Within r2SCAN+rVV10, a neutral molybdenum-site vacancy (site 2 of 2) in Mo3VTe8 (Imm2, No. 44) (24-atom cell, from the pure elements) (remark: doubtful: it includes the strain energy of another functional's geometry) is found to have an E_form of 2.46 eV.

Within optB88-vdW, selenium substituting for boron in chalcopyrite CuBS2 (1 in 10) is found to have a net magnetic moment of the simulation cell (spin only) of 1 μ_B and a maximum spin magnetic moment on a single atom of 0.230 μ_B.

A neutral W-on-Hf antisite (site 2 of 3) in Hf3W3C4Si2 (P3m1) (48-atom cell) was studied in r²SCAN, where its mean outward displacement of first-shell atoms from the defect site equals -0.022 Å.

A neutral oxygen-site vacancy in Sc5O2 (P-1, No. 2) (28-atom cell, Sc-rich) was studied in MS-B86bl (remark: doubtful: it includes the strain energy of another functional's geometry), where its E_form equals 0.04 eV.

Within GGA-PBEsol, Ni3Sn-type La3Al (P63/mmc) is found to have a volume per atom of 29.1 Å³/atom.

the Sc2Mn2CSi2 (100) surface (I4/mmm, No. 139) (9.4 Å film) was studied in HSE (remark: doubtful), where its work function Φ equals 3.81 eV.

Within AM05, Au substituting for Cu in MgCu2SiSe4 (Pmn21) (1 in 8) (remark: doubtful: it includes the strain energy of another functional's geometry) is found to have a substitution energy of 0.61 eV.

Within GGA-PBEsol, cobalt substituting for platinum in Y2PtSi3 (P6/mmm, No. 191) (1 in 4) is found to have a substitution energy of 1.23 eV.

Within optB88-vdW, a neutral chlorine-site vacancy (site 2 of 2) in Mn2Cl2BrI (Cm, No. 8) (24-atom cell, from the pure elements) (remark: doubtful: it includes the strain energy of another functional's geometry) is found to have an E_form of 3.94 eV.

Within r²SCAN, TiTa2Ru5Al2 (P4/mmm, No. 123) is found to have a near-Fermi-level density of states (DOS, window half-width ≈ 0.2 eV) of 0.273 states/eV per atom.

Within vdW-DF2, the Rh4InSn6 (001) surface (I-42m, No. 121) (9.7 Å film) (remark: doubtful) is found to have a near-Fermi-level density of states (DOS, window half-width ≈ 0.2 eV) of 0.469 states/eV per atom.

Within r²SCAN, carbon substituting for nitrogen in Ti4SiN2 (Cmcm, No. 63) (1 in 12) is found to have a substitution energy of 1.67 eV.